Computed values

According to r²SCAN, the 99Ru Mössbauer spectrum of Hf2MoRu (P4/mmm) has a δ(Ru) relative to metallic Ru of -0.09 mm/s, a Ru quadrupole coupling constant of -0.27 mm/s, a principal EFG component V_zz at the Ru site of -3.52 ×10²¹ V/m² and a Ru-site field-gradient asymmetry parameter of 0.00.
According to r2SCAN+SOC, Ca2RhH5 (I4mm) has a VB spin splitting of 7 meV, a spin-splitting parameter α of the valence band of 0.16 eV Å and a magnitude of the conduction-band spin splitting of 0.00 meV.
At the r2SCAN+rVV10 level, Cs6WCl12 (R-3) shows a Cs 5p electron count per atom (filled states) of 6.0, a Cs 5p-band center vs. VBM (occupied states) of -6.15 eV, a W 5d electron count per atom (filled states) of 4.2, a Cl 3p electron count per atom (filled states) of 5.5 and a Cl 3p-band center vs. VBM (occupied states) of -1.49 eV.
According to r2SCAN+rVV10 shifted to the HSE06 gap, C16H16ClN3O4 (P-1) has an optical absorption edge at 1 μm⁻¹ (direct transitions only) of 4.38 eV, a computed energy difference ΔE (absorption onset minus band gap) of 0.02 eV, an optical absorption edge at 10 μm⁻¹ (direct transitions only) of 5.07 eV, an absorption coefficient at 589 nm from direct transitions of 0.00 per μm and a limiting efficiency of a 0.5-micrometre-thick solar cell based on the direct absorption spectrum of 0.0 %.